HSE06 + SOC run on β-GaO(OH) (space group Pmn21), holes finished: Seebeck coefficient at 300 K (doping 1e+18 per cm³) = 712 μV/K, Seebeck coefficient at 300 K (doping 1e+19 per cm³) = 513 μV/K, Seebeck coefficient at 300 K (doping 1e+20 per cm³) = 317 μV/K, Seebeck coefficient at 300 K (doping 1e+21 per cm³) = 133 μV/K
HSE06 + SOC run on CuAu-ordered copper aluminum diselenide (space group #115), positive charge carriers (holes) finished: Seebeck coefficient at 300 K (doping 1e+18 per cm³) = 459 μV/K, Seebeck coefficient at 300 K (doping 1e+19 per cm³) = 273 μV/K, Seebeck coefficient at 300 K (doping 1e+20 per cm³) = 140 μV/K, Seebeck coefficient at 300 K (doping 1e+21 per cm³) = 51 μV/K
HSE06 + SOC run on orthorhombic SrTiSi2O7 (space group #63), electrons in the conduction band finished: Seebeck coefficient at 300 K (doping 1e+18 per cm³) = -722 μV/K, Seebeck coefficient at 300 K (doping 1e+19 per cm³) = -523 μV/K, Seebeck coefficient at 300 K (doping 1e+20 per cm³) = -327 μV/K, Seebeck coefficient at 300 K (doping 1e+21 per cm³) = -147 μV/K
r²SCAN + SOC run on orthorhombic La3ReO8 (space group #63), positive charge carriers (holes) finished: Seebeck coefficient at 300 K (doping 1e+18 per cm³) = 746 μV/K, Seebeck coefficient at 300 K (doping 1e+19 per cm³) = 548 μV/K, Seebeck coefficient at 300 K (doping 1e+20 per cm³) = 350 μV/K, Seebeck coefficient at 300 K (doping 1e+21 per cm³) = 158 μV/K
r²SCAN + SOC run on BaAl2Si2O8 (space group P-3), holes (remark: The holes are so heavy that they may hop rather than move in bands, which the calculation assumes) finished: Seebeck coefficient at 300 K (doping 1e+18 per cm³) = 802 μV/K, Seebeck coefficient at 300 K (doping 1e+19 per cm³) = 604 μV/K, Seebeck coefficient at 300 K (doping 1e+20 per cm³) = 406 μV/K, Seebeck coefficient at 300 K (doping 1e+21 per cm³) = 211 μV/K
HSE06 + SOC run on Sc6MoO12 (space group R-3), electrons (remark: The electrons are so heavy that they may hop rather than move in bands, which the calculation assumes) finished: Seebeck coefficient at 300 K (doping 1e+18 per cm³) = -743 μV/K, Seebeck coefficient at 300 K (doping 1e+19 per cm³) = -544 μV/K, Seebeck coefficient at 300 K (doping 1e+20 per cm³) = -346 μV/K, Seebeck coefficient at 300 K (doping 1e+21 per cm³) = -144 μV/K
HSE06 + SOC run on orthorhombic SrYAgSe3 (space group #63), positive charge carriers (holes) finished: Seebeck coefficient at 300 K (doping 1e+18 per cm³) = 440 μV/K, Seebeck coefficient at 300 K (doping 1e+19 per cm³) = 252 μV/K, Seebeck coefficient at 300 K (doping 1e+20 per cm³) = 117 μV/K, Seebeck coefficient at 300 K (doping 1e+21 per cm³) = 36 μV/K
r²SCAN + SOC run on CoAsS (space group Pca21), holes (remark: The undoped crystal's own electrons and holes change the coefficient by 10 μV/K or more up to 10¹⁸ per cm³ at 900 K, and the second set's often at heavier doping and lower temperature too. Those values hang on the gap, and on giving electrons and holes the same relaxation time. r2SCAN usually makes a gap too narrow. HSE06 gives these bands a gap of 1.73 eV) finished: Seebeck coefficient at 300 K (doping 1e+18 per cm³) = 629 μV/K, Seebeck coefficient at 300 K (doping 1e+19 per cm³) = 432 μV/K, Seebeck coefficient at 300 K (doping 1e+20 per cm³) = 243 μV/K, Seebeck coefficient at 300 K (doping 1e+21 per cm³) = 89 μV/K
HSE06 + SOC run on chlorspodiosite (Ca2(PO4)Cl), electrons in the conduction band finished: Seebeck coefficient at 300 K (doping 1e+18 per cm³) = -405 μV/K, Seebeck coefficient at 300 K (doping 1e+19 per cm³) = -214 μV/K, Seebeck coefficient at 300 K (doping 1e+20 per cm³) = -70 μV/K
HSE06 + SOC run on hexagonal Ba7Cl2F12 (space group #174), positive charge carriers (holes) (remark: The holes are so heavy that they may hop rather than move in bands, which the calculation assumes) finished: Seebeck coefficient at 300 K (doping 1e+18 per cm³) = 670 μV/K, Seebeck coefficient at 300 K (doping 1e+19 per cm³) = 471 μV/K, Seebeck coefficient at 300 K (doping 1e+20 per cm³) = 271 μV/K, Seebeck coefficient at 300 K (doping 1e+21 per cm³) = 60 μV/K
r²SCAN + SOC run on La5YN6 (space group C2/m), holes (remark: The undoped crystal's own electrons and holes change the coefficient by 10 μV/K or more up to 10¹⁸ per cm³ at 300 K, up to 10²⁰ at 600 K and up to 10²⁰ at 900 K, and the second set's often at heavier doping and lower temperature too. Those values, of which some even have their sign reversed, hang on the gap, and on giving electrons and holes the same relaxation time. r2SCAN usually makes a gap too narrow. HSE06 gives these bands a gap of 0.74 eV) finished: Seebeck coefficient at 300 K (doping 1e+18 per cm³) = 404 μV/K, Seebeck coefficient at 300 K (doping 1e+19 per cm³) = 342 μV/K, Seebeck coefficient at 300 K (doping 1e+20 per cm³) = 192 μV/K, Seebeck coefficient at 300 K (doping 1e+21 per cm³) = 87 μV/K
r²SCAN + SOC run on orthorhombic CaPdP2O7 (space group #74), electrons in the conduction band (remark: The undoped crystal's own electrons and holes change the coefficient by 10 μV/K or more up to 10¹⁹ per cm³ at 600 K and up to 10²⁰ at 900 K, and the second set's often at heavier doping and lower temperature too. Those values, of which some even have their sign reversed, hang on the gap, and on giving electrons and holes the same relaxation time. r2SCAN usually makes a gap too narrow. HSE06 gives these bands a gap of 2.38 eV) finished: Seebeck coefficient at 300 K (doping 1e+18 per cm³) = -686 μV/K, Seebeck coefficient at 300 K (doping 1e+19 per cm³) = -487 μV/K, Seebeck coefficient at 300 K (doping 1e+20 per cm³) = -289 μV/K, Seebeck coefficient at 300 K (doping 1e+21 per cm³) = -101 μV/K